Compound & Method & Closest Co-Co approach [Å] & Smallest distance between an cobalt atom and any silicon atom [Å] & Closest Si-Si approach [Å] \\
\hline
Σ11 (113)[1-10] symmetric tilt grain boundary in fluorite CoSi2 & DFT-r2SCAN & 2.54 & 2.19 & 2.24 \\